compound, symmetry, case, method, remark, result
(101)-oriented α-cristobalite SiO2 with a single-silanol surface concentration of 4.9 × 10¹⁴ cm⁻², -, "Br atom (in BrHOSb; bonded to Sb) of the adsorbed product of the step O-SbBr2* + H2O → O-SbBr(OH)* + HBr (earlier: SbBr3 binds at O-H and loses Br as HBr), surface coverage 0.61 nm⁻²", r2SCAN on r2SCAN+rVV10 geometries, the product may have lower forms, Bader charge of Br (ground state) -0.52 e
TiAlN2, I4_1/amd, "bromine interstitial defect, another low-energy site, Br kicks out an N and takes its site, Br next to 3 Al, 3 Ti and 11 N, host N displaced off lattice sites, 0.10 Å from the nearest ideal N site", DFT-r2SCAN, -, Bader charge of Br -0.94 e; Bader volume of Br 17.5 Å³
excess bromine atom in a-Ta2N, -, "in one cell, at the highest saddle of the easiest endless path, with nearby atoms Ta 2.53, Ta 2.59, Ta 2.61, Ta 2.64, Ta 2.72, Ta 2.78, Ta 2.84 Å away", DFT-r2SCAN, a learned potential made the glass, Bader charge of Br -1.05 e; rough partial volume of Br 15.4 Å³; largest displacement of a host atom (one of Ta) 1.28 Å
Ni3Si, Pm-3m, "interstitial Br, most stable site, Br takes a site of Si and pushes that atom out, Br next to 10 Ni, one Si atom moved from its own site to a site of Ni, host Ni displaced off the lattice sites", DFT-r2SCAN, -, Bader charge of Br -0.37 e; Bader volume of Br 14.5 Å³